Formula	Space group	Case	Method	Remark	Result
W (110), bare	-	reaction C4H7O* + H2O → butanal + OH* at a full inhibitor layer of butanal (bound by butanal → C4H7O* + ½ H2; 4.0 per nm²), 1.48 nm² cell	r2SCAN+rVV10	this method missed its lab check on layers' densities and losses; a higher saddle may lie on the way	reaction barrier from the adsorbed state 1.45 eV; apparent activation energy relative to the separated reactants 0.64 eV
GaN (wurtzite), In content 33.3% of cation sites	-	(0001) film at 0% biaxial strain, one quasi-random Ga32In16N48 cell, single domain	DFT (LDA)	not checked against measurements	elastic stiffness C11 306 GPa; elastic stiffness C12 129 GPa; elastic stiffness C13 102 GPa; elastic stiffness C33 335 GPa; elastic stiffness C44 76 GPa
vapor-phase AcOH splitting into neutral HOCO and CH3 fragments	-	parent molecule: acetic acid	PBE0-D3(BJ)//ωB97X-D3(BJ)	not checked against measurements	bond dissociation energy (BDE) at 0 K 3.99 eV
gaseous Ti(NCO)(OMe)3	-	name: (isocyanato)trimethoxotitanium	ωB97M-V//ωB97X-D3(BJ)	not checked against measurements	vertical ionization potential 10.00 eV; adiabatic IP 9.35 eV; EA_v 0.04 eV; electron affinity E(optimized neutral) − E(optimized anion) 1.17 eV; E(neutral) − E(anion) at the anion's equilibrium geometry 2.04 eV
nickel monoaluminide	Pm-3m	unsupported 1.82-nm-thick nanosheet with (110) faces, made, 9 atomic layers, with 8.6 H atoms/nm² adsorbed in an ordered layer on the top face, 300 K, current along [1-10]	PBEsol on rescaled r2SCAN geometries	not checked against measurements	G_ball/W (ΔEF = -0.2 eV) 15.8 G₀/nm; G_ball/W (ΔEF = -0.1 eV) 16.2 G₀/nm; G_ball/W (ΔEF = +0.1 eV) 17.9 G₀/nm; G_ball/W (ΔEF = +0.2 eV) 18.2 G₀/nm
bare (111)-oriented iridium surface	-	intact adsorbed MeOH, coverage 0.98 per nm²	r2SCAN on r2SCAN+rVV10 geometries	-	work function with the adsorbate present 4.67 eV
a free-standing (001) film of 6 cation layers cut from tetragonal (P42/nmc) Hf0.5Zr0.5O2	-	indexed on a 3.6 × 3.6 × 5.2 Å cell, Hf and Zr in alternate planes, with 2 H2O taken up on each face per 26 Å² cell	HSE06 on r2SCAN+rVV10 geometries	not checked against measurements	parent-crystal ΔE vs. bulk monoclinic (P21/c) 124.3 meV per cation
2H-molybdenum disulfide	-	substitutional Bi impurity at the Mo site	r2SCAN+rVV10	this charge state isn't settled	Bader charge of the Bi atom in charge state -1 1.28 e
gas-phase reaction GeMe3(StBu) → GeMe3 + StBu	-	-	r2SCAN-D4//PBE0-D3(BJ)	not checked against measurements	BDE at 298 K 314.4 kJ mol⁻¹
zinc-blende InP	F-43m	B on P's site, charge -2, no free-carrier scattering, 1e20 defects/cm³	r2SCAN + T-matrix and Boltzmann transport	this method missed its lab check on dopants that give free carriers; the defect's scattering is probably a little low	loss of lattice thermal conductivity (LTC) at 300 K 39 %; increase in thermal resistivity at 300 K 10 m K/kW
underdense amorphous InGaZnO4 of density 4.75 g/cm³	-	Zn atom (bonded to 4 O; 3.96 Å from the defect) at interstitial H (charge -1; as a hydroxyl; nearest metals Zn at 2.4 Å, In at 2.6 Å, In at 2.6 Å, In at 2.9 Å and Zn at 3.2 Å)	DFT-r2SCAN	not checked against measurements; a learned potential made the glass; it may ionize in a larger cell; metals trap two of the electrons, and in HSE06 such forms are almost never as stable as charge +1; without the cell's charged background, about 0.2 eV higher per unit of positive charge; with the core hole its sign may differ	initial-state chemical shift of the Zn 1s binding energy from its mean in the defect-free film -0.69 eV; Zn 1s binding energy shift without final-state effects, relative to the same atom in the absence of the defect -0.06 eV
adsorbed O2 on the O-terminated TiN(111) surface, where O fully occupies the next N layer and every third O carries one H	-	coverage 1.08 per nm², reacted: O2H (with H from the surface, on Ti)	r2SCAN+rVV10	not checked against measurements; an idealized termination; other products may be lower	reactive adsorption energy E_ads vs. gas-phase adsorbate (more negative = stronger binding) -2.66 eV
Br in place of one Si atom 3.1 Å below the Ni-terminated δ-Ni2Si(100) surface	-	axes b < a < c	rev-vdW-DF2	this method missed its lab check on pure metals; the clean slab may be magnetic	E_f(Br_Si) vs. HBr(g) − 0.5 H2(g) and solid Si 4.07 eV
elementary step SiHCl2* → SiCl2* + H* on the Si-terminated (210) surface of TiSi (cell with b < c < a)	-	-	RPBE//rev-vdW-DF2	not checked against measurements	reaction energy for separately adsorbed reactants and products 0.23 eV
amorphous gallium-zinc oxide (1:2 Ga:Zn)	-	O atom (bonded to 2 Ga and 2 Zn; 3.38 Å from the defect) at an O vacancy (charge 0; the missing O was bonded to 2 Ga and 2 Zn; nearest metals Ga at 1.6 Å, Ga at 1.7 Å, Zn at 2.6 Å, Zn at 2.8 Å and Zn at 3.3 Å)	DFT-r2SCAN	not checked against measurements; a learned potential made the glass; includes a lasting rearrangement of the glass; with the core hole its sign may differ	initial-state chemical shift of the O 1s binding energy from its mean in the defect-free film 0.38 eV; O 1s binding energy shift without final-state effects, relative to the same atom in the absence of the defect -0.49 eV
Al3Sc	Pm-3m	L12 structure, in tension along [100], other stresses relaxed	DFT-r2SCAN	past the first instability in r2SCAN	transverse strain ε_[010] under an applied tensile strain of 15% -2.0 %; transverse strain ε_[010] under an applied tensile strain of 17.5% -2.4 %; transverse strain ε_[010] under an applied tensile strain of 20% -2.6 %; transverse strain ε_[010] under an applied tensile strain of 22.5% -2.7 %; transverse strain ε_[010] under an applied tensile strain of 25% -2.9 %; transverse strain ε_[010] under an applied tensile strain of 27.5% -3.2 %